{"compound": "ZrRhAs", "space_group": "#216", "method": "GGA-PBEsol", "εs": 22.6}
{"compound": "MgZn₃Te₂SSe", "space_group": "#38", "method": "r2SCAN meta-GGA", "εs": 9.5}